[r2SCAN] Ag3GeS4 (I-42m): unsigned quadrupole coupling constant (QCC) of S = 19.8 MHz, highest S NQR frequency = 9.88 MHz
[r2SCAN+rVV10] Br2 F1 Np1 (R3m, #160): ab-plane hole mass = 26 mₑ, effective hole mass along the crystallographic c axis = 28 mₑ
[r2SCAN] Lu₂MgS₄ thiospinel: average Bader charge of Lu = 2.01 e, average Bader charge of Mg = 1.69 e, average Bader charge of S = -1.43 e
[r2SCAN] C1 Se1 V2 (P6₃/mmc, #194): vanadium 3d density of states at the Fermi energy per eV per vanadium atom = 1.15, carbon 2p density of states at the Fermi energy per eV per carbon atom = 0.071, selenium 4p density of states at the Fermi energy per eV per selenium atom = 0.14